DFT results

DFT-r2SCAN run on Ru2MnCr in No. 38 finished: elastic tensor component C11 = 325 GPa, elastic tensor component C12 = 120 GPa, elastic tensor component C13 = 106 GPa, elastic tensor component C22 = 397 GPa, elastic tensor component C23 = 82.2 GPa, elastic tensor component C33 = 311 GPa
r2SCAN+U run on Pa2CoBiO8 in No. 82 finished: antiferromagnetic transition temperature = 1.2 K, mean-field ordering temperature = 2.7 K, Curie–Weiss temperature = -1.8 K, total magnon bandwidth W_mag = 0.41 meV, maximum magnon velocity = 0.20 km s⁻¹
r2SCAN+rVV10 run on chromium thiophosphate (CrPS4) in No. 2 finished: antiferromagnetic transition temperature = 19 K, mean-field ordering temperature = 144 K, Curie–Weiss temperature = 139 K, total magnon bandwidth W_mag = 48 meV, maximum magnon velocity = 1.5 km s⁻¹ [measured: CrPS4 (C2/m): Néel temperature 36 K (bulk, A-type, approximate)]
DFT-r2SCAN run on SnAgTm in No. 186 finished: mean ε2 over 800–2500 nm (interband only, no Drude term) = 11
DFT-r2SCAN run on SnAu2RhBa8 in No. 10 finished: formation enthalpy = -0.46 eV atom⁻¹
DFT-r2SCAN run on ordered ScHf0.5Zr0.5As2 in No. 10 finished: λ at the reflectance dip = 720 nm, R_min at the reflectivity dip = 33 %
DFT-r2SCAN run on Ni3Ta2B2 in No. 65 finished: R at λ = 450 nm = 52 %, R at λ = 550 nm = 54 %, R at λ = 633 nm = 59 %, R at λ = 650 nm = 60 %
r2SCAN+rVV10 run on TlRbTeSe4 in No. 8 finished: energy spacing of the two uppermost valence bands = 0.38 eV
r2SCAN+U+rVV10 run on chromium oxybromide (CrOBr) in No. 59 finished: energy above hull (E_hull) = 59 meV per atom, crystal density = 4.71 g/cm^3
DFT-r2SCAN run on Co2Rh3Pt3 in Pmmm finished: site-resolved magnetic moment (Co) = 2.28 Bohr magnetons
DFT-r2SCAN run on Ni5LaSi3 in No. 63 finished: formation enthalpy = -0.70 eV atom⁻¹
DFT-r2SCAN run on VTi5Sb2 in No. 115 finished: magnitude of C_Q(Sb) = 41.1 MHz, Sb NQR frequency ν_NQR (highest line) = 12.2 MHz